Task: estimate the DFT-r2SCAN result for the Hᵢ defect in hexagonal Os₃ReB₄ (space group P6̄m2).
Answer: binding energy of one added H atom -1.26 eV, volume that one added H atom takes up 2.7 Å³ and change of the cell's net moment with one H atom added 0.00 μB

Task: estimate the DFT-r2SCAN result for the Hᵢ defect in tetragonal OsNiDySi₂ (space group P4/nmm) (remark: 4f moments left out).
Answer: binding energy of one added H atom -0.21 eV, volume that one added H atom takes up 1.9 Å³ and change of the cell's net moment with one H atom added 0.00 μB

Task: estimate the DFT-PBEsol result for the Hᵢ defect in hexagonal MoHf₂B₆ (space group P6/mmm).
Answer: binding energy of one added H atom -1.72 eV, volume that one added H atom takes up 2.8 Å³ and change of the cell's net moment with one H atom added 0.00 μB

Q: What does DFT-r2SCAN give for interstitial H in LuNiIn (space group P-62m)?
A: The binding energy of one added H atom is 0.81 eV, the volume that one added H atom takes up is 1.7 Å³ and the change of the cell's net moment with one H atom added is 0.00 μB.

Q: What does DFT-r2SCAN give for the Hᵢ defect in tetragonal Co₂DySi₂ (space group I4/mmm) (remark: 4f moments left out)?
A: The binding energy of one added H atom is -0.26 eV, the volume that one added H atom takes up is 3.2 Å³ and the change of the cell's net moment with one H atom added is 1.28 μB.

Task: estimate the DFT-r2SCAN result for the Hᵢ defect in orthorhombic AlTcGe (space group Fdd2).
Answer: binding energy of one added H atom -1.33 eV, volume that one added H atom takes up 3.9 Å³ and change of the cell's net moment with one H atom added 0.00 μB

Q: What does DFT-r2SCAN give for the Hᵢ defect in tetragonal PbNi₂Tb₅ (space group I4/mcm) (remark: 4f moments left out)?
A: The binding energy of one added H atom is 1.17 eV, the volume that one added H atom takes up is 0.4 Å³ and the change of the cell's net moment with one H atom added is -0.93 μB.

Task: estimate the DFT-r2SCAN result for the Hᵢ defect in orthorhombic PtSc₂ (space group Pnma).
Answer: binding energy of one added H atom 0.49 eV, volume that one added H atom takes up 1.0 Å³ and change of the cell's net moment with one H atom added 0.00 μB

Task: estimate the DFT-r2SCAN result for the Hᵢ defect in MgCu2-type erbium dialuminide (remark: 4f moments left out).
Answer: binding energy of one added H atom -0.11 eV, volume that one added H atom takes up 2.3 Å³ and change of the cell's net moment with one H atom added 0.00 μB

Q: What does DFT-PBEsol give for the Hᵢ defect in tetragonal Ni₂SmSi₂ (space group I4/mmm) (remark: 4f moments left out)?
A: The binding energy of one added H atom is -0.06 eV, the volume that one added H atom takes up is 2.0 Å³ and the change of the cell's net moment with one H atom added is 0.00 μB.

Q: What does DFT-r2SCAN give for the Hᵢ defect in tetragonal Cu₂USi₂ (space group I4/mmm)?
A: The binding energy of one added H atom is -0.59 eV, the volume that one added H atom takes up is 2.1 Å³ and the change of the cell's net moment with one H atom added is 0.04 μB.

Q: What does DFT-r2SCAN give for interstitial H in AlB2-type TaB2 (space group P6/mmm)?
A: The binding energy of one added H atom is -2.64 eV, the volume that one added H atom takes up is 3.5 Å³ and the change of the cell's net moment with one H atom added is 0.00 μB.

Q: What does DFT-r2SCAN give for interstitial H in Nd3Lu4Mg13 (space group P4mm) (remark: 4f moments left out)?
A: The binding energy of one added H atom is 1.25 eV, the volume that one added H atom takes up is 2.1 Å³ and the change of the cell's net moment with one H atom added is 0.98 μB.

Task: estimate the DFT-r2SCAN result for the Hᵢ defect in tetragonal GaPt₂Zr₂As (space group I4̄2d).
Answer: binding energy of one added H atom -1.19 eV, volume that one added H atom takes up 1.5 Å³ and change of the cell's net moment with one H atom added 0.00 μB

Q: What does DFT-r2SCAN give for the Hᵢ defect in cubic CuRh₂Ge (space group Fm3̄m)?
A: The binding energy of one added H atom is -0.91 eV, the volume that one added H atom takes up is 4.3 Å³ and the change of the cell's net moment with one H atom added is 0.00 μB.

Q: What does DFT-r2SCAN give for the Hᵢ defect in orthorhombic Al₄LaSr (space group Imm2)?
A: The binding energy of one added H atom is 0.54 eV, the volume that one added H atom takes up is 3.4 Å³ and the change of the cell's net moment with one H atom added is -1.2 μB.